Calculated properties

amorphous Si3N4 with 4.3 NH2 and 4.3 NH per nm², reaction N-H* + MoCl5 → N-MoCl4* + HCl at a full inhibitor layer of 1,2,4-triazole (bound by triazole + NH2* → C2H2N3* + NH3; 3.4 per nm²), 1.16 nm² cell, gas at 10 Pa
functional: transition-state theory on optB88-vdW//r2SCAN+rVV10
remark: not checked against measurements; its edge-sharing tetrahedra may be unusually reactive; one patch of a glass that a learned potential made; the slab has a lower form; with estimated vibrations
lg(r_net / s⁻¹) per site, competing pathways excluded, T = 250 °C: -15.9
lg(r_net / s⁻¹) per site, competing pathways excluded, T = 400 °C: -12.7
lg(r_net / s⁻¹) per site, competing pathways excluded, T = 550 °C: -10.7

a-HfO2 (6.7 OH/nm²), reaction O-H* + ZrCl4 → O-ZrCl3* + HCl, surface cell area 1.19 nm², p = 10 Pa
functional: transition-state theory on r2SCAN+rVV10
remark: this method missed its lab check on sticking probabilities; includes a surface proton's move; one patch of a glass that a learned potential made; with estimated vibrations
lg(r_net / s⁻¹) per site, competing pathways excluded, T = 150 °C: 1.6
lg(r_net / s⁻¹) per site, competing pathways excluded, T = 250 °C: 3.6
lg(r_net / s⁻¹) per site, competing pathways excluded, T = 350 °C: 4.1
lg(r_net / s⁻¹) per site, competing pathways excluded, T = 450 °C: 4.1

clean (0001) surface of ruthenium, reaction C3H8ClSi* + H2O → SiMe3Cl + OH* at a full inhibitor layer of chlorotrimethylsilane (bound by SiMe3Cl → SiC3H8Cl* + ½ H2; 1.9 per nm²), surface cell area 1.57 nm², p = 10 Pa
functional: transition-state theory on optB88-vdW//r2SCAN+rVV10
remark: r2SCAN+rVV10 missed its lab check on layers' densities and losses; a barrierless path may exist; some of the layer's molecules broke further as it was packed; the loss may only thin the layer; the reference surface relaxed to a lower form; the surface rearranged as it relaxed
lg(r_net / s⁻¹) per site, competing pathways excluded, T = 150 °C: -6.8
lg(r_net / s⁻¹) per site, competing pathways excluded, T = 250 °C: -5.4
lg(r_net / s⁻¹) per site, competing pathways excluded, T = 350 °C: -4.4
lg(r_net / s⁻¹) per site, competing pathways excluded, T = 450 °C: -3.6

clean (111) surface of copper, reaction HfCl4 → HfCl3* + Cl* at a full inhibitor layer of ethanethiol (bound by EtSH → C2H5S* + ½ H2; 6.1 per nm²), surface cell area 1.48 nm², p = 10 Pa
functional: transition-state theory on optB88-vdW//r2SCAN+rVV10
remark: not checked against measurements; a product has no bond to the surface, and might desorb; from a constrained structure, not a true saddle; includes a rearrangement of the surface; the inhibitors move aside, over an unknown barrier; the product can fall back, so it assumes a further step that takes 1 s; with estimated vibrations
lg(r_net / s⁻¹) per site, competing pathways excluded, T = 150 °C: -11.9
lg(r_net / s⁻¹) per site, competing pathways excluded, T = 250 °C: -12.0
lg(r_net / s⁻¹) per site, competing pathways excluded, T = 350 °C: -12.0